Calculated properties

Compound & Space group & Case & Functional & Result \\
\hline
Nb5Cr & Cmmm & at 5 GPa & PET-OMat-S (machine-learned potential) & volume 16.8 A^3/atom \\
Au₂S & Pn3̄m & at 1 GPa & GLLB-SC & computed minimum direct band gap 3.472 eV \\